DFT results

formula, symmetry, case, method, remark, result
molybdenum, -, [111] axis strained uniaxially by +3%, spline MEAM (force field), -, total energy per atom referenced to zero strain 10.70 meV per atom; σ_uniaxial (tensile > 0) 7.174 GPa
α-copper(I) gallium oxide, -, -1.2% (0001) biaxial strain, GGA-PBEsol, -, total energy per atom referenced to zero strain 3.055 meV per atom; mean in-plane stress σ_∥ (positive = tensile) -3.619 GPa
rock-salt NbC, Fm-3m, +0.75% uniaxial strain along [001], MEAM (force field), -, total energy per atom referenced to zero strain 0.828 meV per atom; σ_uniaxial (tensile > 0) 2.958 GPa
dimagnesium silicide, Fm3̄m, "biaxially strained by -2.4% in the (001) plane, cell otherwise fixed", LDA, -, total energy per atom referenced to zero strain 11.81 meV per atom; mean in-plane stress σ_∥ (positive = tensile) -4.026 GPa
gallium mononitride, -, [0001] axis strained uniaxially by -2%, PET-OMAD-S (machine-learned potential), -, total energy per atom referenced to zero strain 4.793 meV per atom; σ_uniaxial (tensile > 0) -6.755 GPa
blue gold (In₂Au), -, "biaxially strained by +3% in the (111) plane, cell otherwise fixed", RPBE, doubtful, total energy per atom referenced to zero strain 14.05 meV per atom
Mg2SiO4, Fd-3m, -0.8% biaxial strain in the (001) plane, GGA-PBEsol, -, total energy per atom referenced to zero strain 1.545 meV per atom; mean in-plane stress σ_∥ (positive = tensile) -3.019 GPa
ZnO, F-43m, +2% biaxial strain in the (111) plane, Tersoff (force field), -, total energy per atom referenced to zero strain 6.501 meV per atom; mean in-plane stress σ_∥ (positive = tensile) 4.420 GPa
Zn₂SeTe, P4̄m2, "biaxially strained by -3.6% in the (001) plane, cell otherwise fixed", GGA-PBE, -, total energy per atom referenced to zero strain 25.99 meV per atom; mean in-plane stress σ_∥ (positive = tensile) -4.719 GPa
Zn₂SSe, P4̄m2, -3% (001) biaxial strain, Stillinger-Weber (force field), -, total energy per atom referenced to zero strain 13.33 meV per atom; mean in-plane stress σ_∥ (positive = tensile) -3.565 GPa
cubic ReO3, Pm-3m, "-2.25% uniaxial strain along [110], other dimensions held", PET-OMAD-S (machine-learned potential), -, total energy per atom referenced to zero strain 9.033 meV per atom; σ_uniaxial (tensile > 0) -9.969 GPa
common salt, -, -1.5% (001) biaxial strain, LDA, -, total energy per atom referenced to zero strain 2.397 meV per atom; mean in-plane stress σ_∥ (positive = tensile) -1.330 GPa